Simulation summary

Calculations on Ni₆CoMn in P4/mmm with DFT (PBE) yield a formation energy of -0.1 eV/atom.